Relaxed structures from a DFT study of Ru on Ta's site in TaC (Fm-3m)

They can include metastable forms and reference structures, such as a clean host or a free molecule. Learned potentials proposed many of the starting structures, and made any amorphous part.

A periodic cell (C64RuTa63), relaxed in PBEsol:
128
Lattice="0 8.8778 8.8778 8.8778 0 8.8778 8.8778 8.8778 0" pbc="T T T"
Ru 0.06 0.068 0.071
Ta 2.19 0.001 2.191
C 2.212 2.216 2.214
Ta 4.435 2.22 2.218
C 4.435 4.439 2.219
C 6.657 6.66 2.218
C 8.869 8.872 2.243
Ta 4.445 0.001 4.447
Ta 2.216 2.22 4.437
C 4.435 2.221 4.437
C 2.218 4.439 4.437
Ta 4.436 4.44 4.438
C 6.655 4.44 4.438
Ta 8.876 4.441 4.44
C 4.436 6.659 4.438
Ta 6.66 6.663 4.44
C 8.875 6.661 4.428
Ta 11.09 6.66 4.438
C 6.658 8.879 4.428
C 11.093 8.879 4.425
Ta 6.656 11.094 4.438
C 8.875 11.096 4.425
Ta 8.871 8.875 4.497
Ta 6.66 0.001 6.661
C 6.657 2.22 6.658
C 4.436 4.44 6.656
Ta 6.66 4.442 6.661
C 8.875 4.43 6.659
Ta 11.09 4.44 6.658
C 2.217 6.66 6.658
Ta 4.439 6.664 6.661
C 6.655 6.658 6.656
Ta 8.876 6.653 6.652
C 11.094 6.658 6.656
Ta 13.309 6.664 6.661
C 4.426 8.879 6.659
Ta 6.649 8.879 6.652
C 8.879 8.883 6.666
Ta 11.11 8.88 6.655
C 13.322 8.879 6.663
Ta 4.437 11.094 6.658
C 6.655 11.098 6.656
Ta 8.876 11.114 6.655
C 11.094 11.098 6.656
Ta 13.31 11.094 6.656
Ta 6.66 13.312 6.661
C 8.875 13.325 6.663
Ta 11.09 13.314 6.656
C 8.869 2.243 8.87
Ta 11.068 2.193 8.877
Ta 4.438 4.442 8.877
C 6.658 4.43 8.877
C 11.093 4.427 8.877
Ta 13.323 4.448 8.877
Ta 8.871 4.499 8.872
C 4.426 6.661 8.877
Ta 6.649 6.653 8.877
C 8.879 6.668 8.881
Ta 11.11 6.657 8.878
C 13.322 6.665 8.877
Ta 15.538 6.663 8.877
C 2.237 8.872 8.87
Ta 4.495 8.875 8.872
C 6.665 8.883 8.881
Ta 8.865 8.868 8.865
C 11.083 8.883 8.881
Ta 13.269 8.875 8.873
C 15.565 8.874 8.872
C 4.423 11.096 8.877
Ta 6.653 11.114 8.878
C 8.879 11.086 8.881
Ta 11.107 11.111 8.878
C 13.325 11.093 8.877
Ta 15.543 11.08 8.877
C 6.661 13.325 8.877
Ta 8.872 13.273 8.873
C 11.09 13.329 8.877
Ta 11.077 15.546 8.877
C 8.871 15.57 8.872
Ta 8.875 2.193 11.069
Ta 6.656 4.44 11.092
C 8.875 4.426 11.094
Ta 11.094 4.439 11.095
Ta 4.437 6.66 11.092
C 6.655 6.658 11.096
Ta 8.876 6.657 11.112
C 11.094 6.659 11.096
Ta 13.31 6.658 11.092
C 4.423 8.879 11.094
Ta 6.653 8.88 11.112
C 8.879 8.883 11.084
Ta 11.107 8.88 11.109
C 13.326 8.879 11.091
Ta 15.544 8.879 11.077
C 6.655 11.098 11.096
Ta 8.876 11.111 11.109
C 11.094 11.097 11.095
Ta 13.311 11.1 11.097
C 15.537 11.095 11.093
Ta 6.654 13.314 11.092
C 8.875 13.329 11.091
Ta 11.096 13.315 11.097
C 13.315 13.318 11.097
Ta 8.875 15.546 11.078
C 11.092 15.54 11.093
Ta 8.876 4.449 13.325
Ta 6.66 6.663 13.31
C 8.875 6.665 13.323
Ta 11.09 6.658 13.312
C 6.661 8.879 13.323
Ta 8.872 8.875 13.272
C 11.089 8.879 13.326
Ta 13.315 8.879 13.318
Ta 6.654 11.094 13.312
C 8.875 11.093 13.327
Ta 11.096 11.1 13.313
C 13.315 11.099 13.316
C 11.095 13.318 13.316
Ta 13.314 13.317 13.316
C 15.533 13.317 13.315
C 13.314 15.536 13.315
Ta 8.876 6.663 15.539
Ta 11.077 8.879 15.543
Ta 8.875 11.081 15.543
C 11.092 11.096 15.538
C 13.314 13.317 15.534
C 15.532 15.536 15.534
C 8.871 8.874 15.57
